{"formula": "NbW4CN4", "sg": "P3m1", "xc": "hybrid DFT (HSE06)", "density of states N(E) averaged over approximately EF ± 0.4 eV [states/eV per atom]": 0.323}
{"formula": "SrCuBiS3", "sg": "#63", "case": "neutral antisite Cu on the Sr sublattice, 36-atom supercell", "xc": "DFT (PBEsol)", "theoretical width of the largest electronic gap close to EF [eV]": 0.949, "theoretical occupied-unoccupied gap [eV]": 0.087}
{"formula": "Y4C5", "sg": "#55", "case": "Si-for-C substitution (site 3 of 3), 1/20 substitution", "xc": "DFT (PBEsol)", "energy of substitution [eV]": 1.70}
{"formula": "Ga4Al3P7", "sg": "#44", "case": "In-for-Ga substitution (site 2 of 2), 1/8 substitution", "xc": "DD-RSH-CAM+SOC", "theoretical width of the largest electronic gap close to EF [eV]": 2.223, "theoretical occupied-unoccupied gap [eV]": 2.223}
{"formula": "In2Ga5As6Sb", "sg": "#160", "xc": "PBEsol0", "theoretical width of the largest electronic gap close to EF [eV]": 0.819, "theoretical occupied-unoccupied gap [eV]": 0.819}
{"formula": "(001) Ba2PN3 surface", "sg": "#2", "case": "d_slab = 12.5 Å", "xc": "HISS+SOC", "electron affinity [eV]": 0.88}
{"formula": "(100) Ga4P3Sb surface", "sg": "#121", "case": "d_slab = 8.4 Å", "xc": "hybrid DFT (HSE06)", "remark": "doubtful: the cells may differ in a second way, such as a distortion that only some of them made, so their differences needn't come from the stated change", "ionization potential (IP) [eV]": 4.90}
{"formula": "(11-20) FrPbCO3F surface", "sg": "#187", "case": "d_slab = 10.8 Å", "xc": "DFT (r2SCAN)", "ionization potential (IP) [eV]": 5.56}